{"compound": "IrGe4", "space_group": "#152", "system": "iridium-site beryllium, 1 in every 6 substituted", "method": "r²SCAN", "lattice parameter a [Å]": 6.219, "c [Å]": 7.831, "avg. dopant–NN distance (8 neighbors) [Å]": 2.565, "relative change in volume per atom [%]": -0.061}
{"compound": "Ca2Bi2O7", "space_group": "#74", "method": "HSE", "lattice parameter a [Å]": 7.634, "lattice constant b [Å]": 10.62, "c [Å]": 7.644, "mass per unit volume [g/cc]": 6.538, "average nearest-neighbor distance [Å]": 2.122, "mean interatomic distance between bismuth and its 6 nearest neighbouring atoms [Å]": 2.079}
{"compound": "Ni5Ge", "system": "thin film exposing the (100) face, with a thickness of about 11 Å", "method": "GGA-PBEsol", "lattice parameter a [Å]": 3.549, "lattice constant b [Å]": 4.937, "average nearest-neighbor distance [Å]": 2.402, "thickness t measured between outermost atomic centres [Å]": 9.613}
{"compound": "CdZn3STe3", "space_group": "#6", "system": "cadmium-site gold, 1 in every 4 substituted", "method": "r²SCAN", "lattice parameter a [Å]": 7.009, "lattice constant b [Å]": 4.242, "c [Å]": 7.369, "avg. dopant–NN distance (4 neighbors) [Å]": 2.643, "relative change in volume per atom [%]": -1.084}
{"compound": "Zr2Nb3Fe", "space_group": "R-3m", "system": "Co substituting for Fe, 1 in 4", "method": "r²SCAN", "lattice parameter a [Å]": 5.587, "c [Å]": 12.39, "avg. dopant–NN distance (6 neighbors) [Å]": 2.647, "relative change in volume per atom [%]": 0.095}
{"compound": "cinnabar CdTe", "space_group": "P3121", "system": "Ca substituting for Cd, 1 in 12", "method": "GGA-PBEsol", "lattice parameter a [Å]": 4.503, "c [Å]": 10.38, "avg. dopant–NN distance (4 neighbors) [Å]": 3.108, "relative change in volume per atom [%]": -0.425}
{"compound": "Nb8AsP7", "space_group": "Amm2", "system": "S substituting for P (site 4 of 5), 1 in 14", "method": "r²SCAN", "lattice parameter a [Å]": 3.344, "lattice constant b [Å]": 6.723, "c [Å]": 22.97, "avg. dopant–NN distance (6 neighbors) [Å]": 2.541, "relative change in volume per atom [%]": -0.189}
{"compound": "SrTlSCl", "space_group": "#160", "method": "r2SCAN+rVV10", "lattice parameter a [Å]": 4.251, "c [Å]": 23.22}